Calculated properties

According to r2SCAN meta-GGA, a Ga atom (bonded to 4 O; 3.57 Å from the defect) at an O vacancy (charge 0; the missing O was bonded to 1 In, 1 Ga and 1 Zn; nearest metals Ga at 1.5 Å, In at 1.8 Å, Zn at 2.5 Å, Ga at 3.3 Å and Ga at 3.5 Å) in amorphous multicomponent oxide with In, Ga and Zn cations in a mole ratio of 1:4:1 (remark: not checked against measurements; a learned potential made the glass; with the core hole its sign may differ) has an initial-state Ga 1s binding-energy shift (relative to its element's mean in the defect-free film) of -0.19 eV and an initial-state Ga 1s binding-energy shift (relative to the same atom without the defect) of -0.04 eV. According to r2SCAN meta-GGA, a Ga atom (bonded to 5 O; to 4 O without the defect; 3.68 Å from the defect) at interstitial H (charge -1; as H on metal; nearest metals Ga at 1.8 Å, In at 2.1 Å, In at 2.4 Å, In at 3.3 Å and Ga at 3.5 Å) in amorphous In-Ga oxide (In:Ga = 1:2) (remark: not checked against measurements; a learned potential made the glass; usually not the lowest form at this charge; includes a lasting rearrangement of the glass; without the cell's charged background, about 0.2 eV higher per unit of positive charge; with the core hole its sign may differ) has an initial-state Ga 1s binding-energy shift (relative to its element's mean in the defect-free film) of -0.20 eV and an initial-state Ga 1s binding-energy shift (relative to the same atom without the defect) of -0.36 eV. According to r2SCAN meta-GGA, a Ga atom (bonded to 4 O; 4.00 Å from the defect) at an O vacancy with one H 2.8 Å away (charge -1; as H on metal; the missing O was bonded to 2 Ga and 1 Zn; the metals nearest to the vacant site are Ga at 1.5 Å, Zn at 1.9 Å, Ga at 2.1 Å, Zn at 3.3 Å and Ga at 3.4 Å) in amorphous GaZnO_x (Ga/Zn = 1/1) (remark: not checked against measurements; a learned potential made the glass; metals trap two of the electrons; without the cell's charged background, about 0.2 eV higher per unit of positive charge; with the core hole its sign may differ) has an initial-state Ga 1s binding-energy shift (relative to its element's mean in the defect-free film) of 0.04 eV and an initial-state Ga 1s binding-energy shift (relative to the same atom without the defect) of -0.32 eV. At the r2SCAN meta-GGA level, a Ga atom (bonded to 4 O; 3.04 Å from the defect) at an O vacancy holding two H (charge 0; as two H on metals; the missing O was bonded to 3 In and 1 Ga; nearest metals In at 1.9 Å, In at 2.1 Å, Ga at 2.4 Å, In at 2.5 Å and In at 3.9 Å) in amorphous InGaO_x (In/Ga = 1/1) (remark: not checked against measurements; a learned potential made the glass; with the core hole its sign may differ) shows an initial-state Ga 1s binding-energy shift (relative to its element's mean in the defect-free film) of -0.12 eV and an initial-state Ga 1s binding-energy shift (relative to the same atom without the defect) of -0.08 eV. At the r2SCAN meta-GGA level, a Ga atom (bonded to 4 O; 3.76 Å from the defect) at an O vacancy holding two H (charge 0; as two H on metals; the missing O was bonded to 2 Ga and 2 Zn; nearest metals Ga at 2.2 Å, Ga at 2.4 Å, Zn at 2.5 Å, Zn at 2.6 Å and Ga at 3.6 Å) in amorphous Ga-Zn oxide (Ga:Zn = 2:1) (remark: not checked against measurements; a learned potential made the glass; with the core hole its sign may differ) shows an initial-state Ga 1s binding-energy shift (relative to its element's mean in the defect-free film) of -0.07 eV and an initial-state Ga 1s binding-energy shift (relative to the same atom without the defect) of 0.07 eV. According to r2SCAN meta-GGA, a Ga atom (bonded to 4 O; 3.86 Å from the defect) at an O vacancy with one H 3.4 Å away (charge -1; as H on metal; the missing O was bonded to 2 In, 1 Ga and 1 Zn; the metals nearest to the vacant site are In at 1.5 Å, In at 1.8 Å, In at 2.6 Å, In at 2.8 Å and Ga at 3.4 Å) in amorphous multicomponent oxide with In, Ga and Zn cations in a mole ratio of 2:3:1 (remark: not checked against measurements; a learned potential made the glass; metals trap two of the electrons, and in HSE06 such forms are almost never as stable as charge +1; without the cell's charged background, about 0.2 eV higher per unit of positive charge; with the core hole its sign may differ) has an initial-state Ga 1s binding-energy shift (relative to its element's mean in the defect-free film) of -0.17 eV and an initial-state Ga 1s binding-energy shift (relative to the same atom without the defect) of 0.15 eV. According to r2SCAN meta-GGA, a Ga atom (bonded to 5 O; 2.37 Å from the defect) at an O vacancy holding two H (charge +2; as one H on metal and a hydroxyl; the missing O was bonded to 1 In and 2 Ga; nearest metals Ga at 1.8 Å, Ga at 2.0 Å, In at 2.6 Å, In at 3.3 Å and In at 3.3 Å) in amorphous In-Ga oxide (In:Ga = 2:1) (remark: not checked against measurements; a learned potential made the glass; includes a lasting rearrangement of the glass; without the cell's charged background, about 0.2 eV higher per unit of positive charge; with the core hole its sign may differ) has an initial-state Ga 1s binding-energy shift (relative to its element's mean in the defect-free film) of 0.45 eV and an initial-state Ga 1s binding-energy shift (relative to the same atom without the defect) of 0.41 eV. At the r2SCAN meta-GGA level, a Ga atom (bonded to 5 O; 2.39 Å from the defect) at interstitial H (charge +1; as a hydroxyl; nearest metals Ga at 2.3 Å, Ga at 2.4 Å, Ga at 2.6 Å, Zn at 2.6 Å and Ga at 3.1 Å) in amorphous Ga-Zn oxide (Ga:Zn = 5:1) (remark: not checked against measurements; a learned potential made the glass; without the cell's charged background, about 0.2 eV higher per unit of positive charge; with the core hole its sign may differ) shows an initial-state Ga 1s binding-energy shift (relative to its element's mean in the defect-free film) of 0.58 eV and an initial-state Ga 1s binding-energy shift (relative to the same atom without the defect) of 0.19 eV. At the r2SCAN meta-GGA level, a Ga atom (with a share of the trapped electrons; neighbours O at 1.86, 1.89 and 1.95 Å; nearest metal Zn at 2.71 Å; 1.67 Å from the defect) at an O vacancy (charge 0; the missing O was bonded to 2 In, 1 Ga and 1 Zn; nearest metals Zn at 1.5 Å, Ga at 1.7 Å, In at 2.2 Å, In at 2.7 Å and In at 3.2 Å) in amorphous multicomponent oxide with In, Ga and Zn cations in a mole ratio of 3:2:1 (remark: not checked against measurements; a learned potential made the glass; with the core hole its sign may differ) shows an initial-state Ga 1s binding-energy shift (relative to its element's mean in the defect-free film) of 0.20 eV and an initial-state Ga 1s binding-energy shift (relative to the same atom without the defect) of 0.19 eV. At the r2SCAN meta-GGA level, a Ga atom (bonded to 4 O; 2.72 Å from the defect) at interstitial H (charge -1; as H on metal; nearest metals Ga at 1.6 Å, Ga at 2.7 Å, Ga at 2.9 Å, Zn at 3.2 Å and Zn at 3.4 Å) in amorphous multicomponent oxide with In, Ga and Zn cations in a mole ratio of 1:2:1 (remark: not checked against measurements; a learned potential made the glass; usually not the lowest form at this charge; without the cell's charged background, about 0.2 eV higher per unit of positive charge; with the core hole its sign may differ) shows an initial-state Ga 1s binding-energy shift (relative to its element's mean in the defect-free film) of 0.13 eV and an initial-state Ga 1s binding-energy shift (relative to the same atom without the defect) of 0.04 eV. At the r2SCAN meta-GGA level, a Ga atom (bonded to 4 O; 2.94 Å from the defect) at interstitial H (charge -1; as a hydroxyl; nearest metals Ga at 2.4 Å, Ga at 2.5 Å, Ga at 2.7 Å, Ga at 2.7 Å and Ga at 2.8 Å) in amorphous-phase Ga<sub>2</sub>O<sub>3</sub> (remark: not checked against measurements; a learned potential made the glass; metals trap two of the electrons; without the cell's charged background, about 0.2 eV higher per unit of positive charge; with the core hole its sign may differ) shows an initial-state Ga 1s binding-energy shift (relative to its element's mean in the defect-free film) of -0.41 eV and an initial-state Ga 1s binding-energy shift (relative to the same atom without the defect) of 0.15 eV. At the r2SCAN meta-GGA level, a Ga atom (bonded to 4 O; 3.60 Å from the defect) at interstitial H (charge -1; as H on metal; nearest metals Ga at 1.7 Å, In at 1.8 Å, Ga at 2.3 Å, In at 2.8 Å and Ga at 3.6 Å) in amorphous In-Ga oxide (In:Ga = 1:5) (remark: not checked against measurements; a learned potential made the glass; usually not the lowest form at this charge; without the cell's charged background, about 0.2 eV higher per unit of positive charge; with the core hole its sign may differ) shows an initial-state Ga 1s binding-energy shift (relative to its element's mean in the defect-free film) of 0.35 eV and an initial-state Ga 1s binding-energy shift (relative to the same atom without the defect) of -0.01 eV.